First-principles data

Within DD-RSH-CAM, the point defect Fe(Al) in zinc-blende AlAs (#216) is found to have a nearest-neighbour Fe–As distance, charge state 0 of 2.48 Å, a distance of the Fe atom from the lattice site, charge 0 of 0.02 Å, a nearest-neighbour Fe–As distance, charge state -1 of 2.51 Å and a distance of the Fe atom from the lattice site, charge -1 of 0.03 Å.

Within harmonic transition-state theory on optB88-vdW//rev-vdW-DF2, the splitting of surface-bound OH into adsorbed hydrogen and oxygen atoms on Si-terminated CoSi2(111) (remark: the same calculation in rev-vdW-DF2 missed its lab check on barriers) is found to have a log10 k_fwd (s⁻¹) at 200 °C of 3.0, a log10 k_fwd (s⁻¹) at 300 °C of 4.5, a log10 k_fwd (s⁻¹) at 400 °C of 5.6 and a log10 of the reverse rate constant in s⁻¹ at 300 °C, per site at unit coverages of 6.7.

Within LAK + defect scattering theory, Pt on Rh's site in RhSi (Pnma) (remark: not checked against measurements; only the initial slope, as a whole at.% may add far less; may not be converged with the cell's size) is found to have a direction-averaged residual resistivity per atomic percent in the dilute limit of 39.4 μΩ cm per at.%.

Within LAK on r2SCAN geometries, an In atom (neighbours O at 2.11, 2.14, 2.16, 2.20, 2.26 and 2.28 Å; nearest metal Zn at 2.90 Å; 5.02 Å from the defect) at an O vacancy (charge +1; the missing O was bonded to 1 In, 1 Ga and 1 Zn; nearest metals Zn at 1.7 Å, Ga at 1.9 Å, In at 2.7 Å, Zn at 3.3 Å and Zn at 3.3 Å) in amorphous In-Ga-Zn oxide (In:Ga:Zn = 5:1:6) (remark: not checked against measurements; a learned potential made the glass; it may ionize in a larger cell; the isotropic part lacks core polarization; this form is never the stable one in HSE06) is found to have an A_iso(¹¹⁵In) of 86.4 MHz, a ¹¹⁵In A-tensor principal value (smallest by absolute value) of 82.1 MHz, an intermediate-magnitude principal value of the ¹¹⁵In hyperfine tensor of 82.4 MHz and an A_max(¹¹⁵In) (hyperfine principal value of largest magnitude) of 94.7 MHz.

S(C)–O(C) in 4H-SiC (#186) (4H polytype, charge +2, C1 symmetry) was studied in r2SCAN, where its ⟨d(O–Si)⟩ over 2 Si neighbors of the defect O equals 1.755 Å and its total spin moment m_spin equals 0 Bohr magnetons.

Within HSE06-D3(BJ)//r2SCAN+rVV10, the etch step (*Si)2(*SiCl)Si• + SF4(g) → (*Si)2(*SiCl)SiF + SF3(g) (the dangling bond taking F from SF4) on Si(100)-(2×1):Cl with one Cl on each dimer atom (1.18 nm² cell) (remark: this method missed its lab check on barriers; semilocal DFT tends to lower or remove radicals' barriers) is found to have an intrinsic barrier from the adsorbed state of 0.21 eV, an ETS − E_separated reactants of 0.00 eV, an energy barrier of the back reaction from the adsorbed products of 1.79 eV and an overall activation energy with desorption included, taken as the largest climb from any state to a later one of 0.21 eV.

The point defect Ge(N) in w-AlN (net spin 2 μB at charge +1 and 1 μB at charge 0) was studied in HISS (remark: such values missed their lab check), where its Franck–Condon energy EFC in final charge state +1, from the ground-state geometry of initial charge state 0 equals 0.81 eV, its S (q = +1, from the q = 0 geometry) equals 16, its ħΩ (charge +1, +1/0 configuration coordinate) equals 43 meV, its Franck–Condon energy EFC in final charge state 0, from the ground-state geometry of initial charge state +1 equals 0.87 eV, its S (q = 0, from the q = +1 geometry) equals 15 and its ħΩ (charge 0, +1/0 configuration coordinate) equals 49 meV.

H(i)–Mg(Al) in α-Al2O3 (#167) (charge +2, spin 1, about C1 symmetry, nucleus: Al with 6 O at 1.83 to 2.00 Å, 3.26 Å from the atom with the most spin) was studied in HSE06 (remark: the isotropic part lacks core polarization), where its isotropic component of the aluminum-27 hyperfine interaction equals -12.9 MHz and its axial part b of the aluminum-27 hyperfine interaction (A∥ = A_iso + 2b) equals 0.60 MHz.

Off-center H_Ni in NiSi (#62) was studied in r2SCAN (remark: not checked against measurements), where its ΔEf relative to the most stable H site (Ni-rich limit set by E_f = 0 for a native defect) equals 2.64 eV, its ΔEf relative to the most stable H site (Si-rich limit set by E_f = 0 for a native defect) equals 0.00 eV and its formation energy above that of the most favorable H site, for chemical potentials at the middle of their allowed range equals 0.82 eV.

An O atom (bonded to 1 In, 1 Ga and 2 Zn; 3.17 Å from the defect) at interstitial H (charge -1; as a hydroxyl; nearest metals Zn at 2.4 Å, In at 2.6 Å, In at 2.6 Å, Zn at 2.8 Å and In at 3.2 Å) in a-InGaZnO4 was studied in LAK on r2SCAN geometries (remark: such values missed their lab check; a learned potential made the glass; it may ionize in a larger cell; metals trap two of the electrons, and in HSE06 such forms are almost never as stable as charge +1; includes a lasting rearrangement of the glass), where its oxygen-17 quadrupolar coupling C_Q equals -1.15 MHz.

Within DD-r2SCAN, the point defect Ru(Ga) in wurtzite GaN (#186) (in its lowest form at each charge) (remark: the spin is unsure; not checked against measurements) is found to have an acceptor ionization energy (0/-) of 3.09 eV, a pressure coefficient of ε(0/-1) − EV of 24 meV/GPa and a linear pressure coefficient of E_CBM − ε(0/-1) of 14 meV/GPa.

C on O's site with added F near the interface of amorphous Al2O3 on amorphous InGaZnO4 (1.2 Å into the amorphous InGaZnO4 from interface 1) was studied in HSE06 (remark: one site in one model; one charge is only metastable; the glass itself may hold the carrier; a nearby site is lower; a lower state of another sort isn't counted; includes a wider rearrangement of the stack; this method missed its lab check), where its defect level (+3/+1) above EV of a-InGaZnO4 equals 3.45 eV.

Within PBEsol, antipolar orthorhombic (Pbca) ZrO2 with La on 12.5% of the cation sites and compensating vacancies on 3.12% of the O sites, with the dopants filling adjacent cation planes in turn, normal to the polar phase's b axis (stress-free, Zr28La4O62 cell) (remark: not checked against measurements) is found to have a shortest cell edge in the pseudocubic setting of 5.112 Å, a middle pseudocubic lattice parameter of 5.151 Å and a largest pseudocubic lattice parameter of 5.279 Å.

Within rev-vdW-DF2, the step in which adsorbed CHCHCHCO and adsorbed O react to give adsorbed CCHCHCO and adsorbed OH on Rh(111) is found to have a d(C–H) at the transition state for the bond being cleaved of 1.42 Å, a length of the forming H-O bond in the transition state of 1.30 Å, a magnitude of the imaginary frequency at the transition state in the rigid-slab approximation of 1707 cm⁻¹, a total net Bader charge of the adsorbed species in the TS geometry of -1.25 e and a ZPE correction to Ea,fwd of -0.14 eV.

Within harmonic transition-state theory on rev-vdW-DF2, the reaction star-C4* → CCC* + C* on Al-terminated θ-CuAl2(001) (star-C4: three bare carbon atoms around a fourth) (remark: this method missed its lab check on barriers; the surface itself rearranges) is found to have a log10 k_fwd (s⁻¹) at 200 °C of 6.8, a log10 k_fwd (s⁻¹) at 300 °C of 7.9, a log10 k_fwd (s⁻¹) at 400 °C of 8.7 and a log10 of the reverse rate constant in s⁻¹ at 300 °C, per site at unit coverages of -0.7.

Within r2SCAN, a Ga atom (bonded to 5 O; 2.48 Å from the defect) at an O vacancy (charge 0; the missing O was bonded to 2 Ga and 1 Zn; nearest metals Zn at 1.5 Å, Ga at 1.6 Å, Ga at 2.3 Å, Ga at 2.5 Å and Ga at 3.4 Å) in amorphous mixed oxide of indium, gallium and zinc in the atomic proportions 2:1:1 (remark: not checked against measurements; a learned potential made the glass; with the core hole its sign may differ) is found to have an initial-state contribution to the Ga 1s binding energy shift from the average over Ga atoms in the defect-free film of -0.24 eV and an initial-state contribution to the Ga 1s binding energy shift, referenced to the same atom with no defect present of 0.20 eV.